First-principles data

formula & space group & theory & remark & ΔH$_{mix}$ relative to Al$_{4}$SiO$_{8}$ (C2/m) and Ga$_{4}$SiO$_{8}$ (C2/m) [meV per atom] \\
\hline
monoclinic Al$_{2}$Ga$_{2}$SiO$_{8}$ & C2/m & N12 & doubtful: it includes the strain energy of another functional's geometry & -10.27 \\